Sr4SbAsO (I4mm), Te atom occupying a Sb lattice site, in the growth that favours it most by r2SCAN+rVV10 with HSE06 band edges => formation energy with Fermi level at valence band top (charge +1) -1.21 eV, formation energy with Fermi level at valence band top (charge 0) 0.52 eV
alpha-SnO (P4/nmm), Sn vacancy, in the growth that favours it most by r2SCAN+rVV10 with HSE06 band edges (remark: further charges may be stable) => formation energy with Fermi level at valence band top (charge -2) 1.82 eV